{"compound": "rhombohedral ZnHgF₃ (zinc mercury fluoride)", "space_group": "R-3c", "method": "SevenNet-l3i5 (machine-learned potential)", "atomic volume [Å³ per atom]": 13.9}
{"compound": "Al2AsSb", "space_group": "R3m", "system": "on the lattice of Ga2AsSb", "method": "DFT-PBEsol", "average nearest-neighbour interatomic distance [Å]": 2.515, "average of the 4 shortest interatomic distances from the Al site [Å]": 2.555}